crystal	space group	case	functional	remark	WF [eV]
ZrRhAu	I4mm	(110) surface, 12.1 Å film	PBEsol	-	4.32
PtNb<sub>2</sub>S<sub>6</sub>	C2/m	2D slab, 1 layer	r²SCAN+rVV10	doubtful	5.72